Calculated properties

| crystal | space group | theory | magnetization M [μB/atom] |
|---|---|---|---|
| Ca3Mg3PdAl2 | P-62m, #189 | LDA | 0.00 |
| Na2PdCl5 | P-1, #2 | r2SCAN | 0.00 |
| Pt3CuBi8 | R-3 | r²SCAN+rVV10 | 0.00 |
| ScNi2Al | Fm-3m | PBE | 0.00 |
| BaTh3P4 | Pm-3m, #221 | PBEsol | 0.00 |
| NaCaBO3 | C2/c | r2SCAN | 0.00 |
| NaLa5Ti5O18 | R3, #146 | r2SCAN | 0.00 |
| SrOs2P2 | I4/mmm | r2SCAN | 0.00 |
| Ag4CoScO4 | P2/m, #10 | r2SCAN | 0.00 |
| La4Ac2O6Te3 | Immm, #71 | r2SCAN | 0.00 |
| KSrP | Pnma, #62 | r2SCAN | 0.00 |
| SrLa3Si4 | Amm2 | PBEsol | 0.00 |